LaPdAs [I41md] was studied in r²SCAN+rVV10, where its formation energy equals -1.4 eV atom⁻¹.
CuCoS2 [P63/mmc] was studied in DFT (LDA) (remark: doubtful: it includes the strain energy of another functional's geometry), where its formation energy equals -0.4 eV atom⁻¹.
K2NaSbO4 [I-4] was studied in hybrid DFT (HSE06) (remark: doubtful: it relaxed to a cell whose proportions differ from the given one's by over 8%), where its formation energy equals -1.6 eV atom⁻¹.
Hf3Zr2TiAu6 [Cmm2] was studied in hybrid DFT (HSE06), where its formation energy equals -0.5 eV atom⁻¹.
Within DFT (r2SCAN), HfZrTi2Pd4Cu4Zn4 [I-42m] is found to have a formation energy of -0.4 eV atom⁻¹.
Within DFT (r2SCAN), Mg3Be2Se4Te [R3m] is found to have a formation energy of -1.0 eV atom⁻¹.
Within DFT-PBEsol, CaPdSb [P63/mmc] is found to have a formation energy of -0.9 eV atom⁻¹.
Within DFT-PBEsol, InSn2Sb3 [Cm] is found to have a formation energy of 0.1 eV atom⁻¹.
TiPd2Co [P4/mmm] was studied in DFT-PBEsol, where its formation energy equals -0.5 eV atom⁻¹.
Within DFT (r2SCAN), Hf3PdCoCuAl3 [P-6] is found to have a formation energy of -0.6 eV atom⁻¹.
B2NP [P3m1] was studied in DFT (r2SCAN) (remark: doubtful: it includes the strain energy of another functional's geometry), where its formation energy equals 0.0 eV atom⁻¹.
In2AsPS6 [Pmmn] was studied in hybrid DFT (HSE06), where its formation energy equals -0.2 eV atom⁻¹.
Within hybrid DFT (HSE06), CsBrF6 [R-3m] is found to have a formation energy of -1.5 eV atom⁻¹.
Within DFT-PBEsol, SnHg3Se4 [I4/mmm] is found to have a formation energy of -0.2 eV atom⁻¹.
Within DFT (LDA), SrNi2Si2 [I4/mmm] (remark: doubtful: it includes the strain energy of another functional's geometry) is found to have a formation energy of -0.6 eV atom⁻¹.
Al2NbW5 [Cmmm] was studied in PET-MAD-S 1.6 (machine-learned potential), where its formation energy equals 0.1 eV atom⁻¹.
YbCu2 [Fd-3m] was studied in PET-OMat-S (machine-learned potential), where its formation energy equals -0.3 eV atom⁻¹.
CrRuFeGa [F-43m] was studied in RPA@PBEsol (remark: doubtful: it includes the strain energy of another functional's geometry), where its formation energy equals -0.1 eV atom⁻¹.
CuZn2Ge [P63/mmc] was studied in MACE-MPA-0 (machine-learned potential), where its formation energy equals 0.1 eV atom⁻¹.
Within OFR2, SrPdCuGe2 [I-4m2] (remark: doubtful: it includes the strain energy of another functional's geometry) is found to have a formation energy of -0.5 eV atom⁻¹.
Within MACE-MPA-0 (machine-learned potential), Cd2HgSe3 [Imm2] is found to have a formation energy of -0.5 eV atom⁻¹.
Within DFT-PBEsol, Cu4Hf2Se5S [Pm] is found to have a formation energy of -0.7 eV atom⁻¹.
Within DFT-PBEsol, Zr4FeNiSb2 [Pm] is found to have a formation energy of -0.6 eV atom⁻¹.
Within PET-OMat-S (machine-learned potential), KGe6 [Cmcm] is found to have a formation energy of -0.1 eV atom⁻¹.